1. tetragonal Ba₂SrCaTe₄ (I4/mmm, tetragonal): DFT-LDA longitudinal speed of sound in a polycrystal 3.649 km/s, transverse speed of sound in a polycrystal 2.066 km/s, elastic Debye temperature 205.0 K
2. orthorhombic Zr₂MoWGe₄Si₄ (C222, orthorhombic): DFT (PBEsol) energy of formation -0.39 eV/atom
3. monoclinic BaSr₃Li₄Sb₄ (C2/m, monoclinic): HSE06 hybrid DFT energy of formation -1.09 eV/atom
4. rhombohedral SnGe₅Pb₂ (R3m, rhombohedral): optB88-vdW density of states within about 0.2 eV of the Fermi level 0.328 states/eV per atom
5. cubic CoPt₃Si₈ (Pm3̄m, cubic): DFT (PBEsol) energy of formation -0.54 eV/atom
6. rhombohedral SrAu₂Ga (R3̄m, rhombohedral): DFT (PBEsol) phonon-limited resistivity at 300 K 19.4 μΩ cm
7. tetragonal CsKTe (P4/nmm, tetragonal): DFT-LDA mean electron mass 0.24 m_e
8. tetragonal HfMn₃P₂ (I4mm, tetragonal), keeping the HfTi₃P₂ lattice: PBEsol+SOC net moment 1.34 μB/atom
9. hexagonal HfScB₄ (P6/mmm, hexagonal), periodic 1/1 multilayer: r2SCAN+rVV10 energy of formation -1.02 eV/atom
10. CuPbAsO4 (P-1), +1.5% biaxial strain in the (001) plane, other dimensions held: PET-OMat-S (machine-learned potential) energy relative to the unstrained cell 1.883 meV/atom, mean in-plane stress, positive in tension 1.156 GPa
11. Ca3Sn2PbTe6 (C2/m), +0.5% biaxial strain in the (001) plane: DFT (PBEsol) lowest optical phonon at the zone centre (negative if imaginary) 24.77 cm⁻¹
12. tetragonal TiZrTa₂Ge₂ (I4mm, tetragonal): r2SCAN meta-GGA lowest optical phonon at the zone centre (negative if imaginary) 116.2 cm⁻¹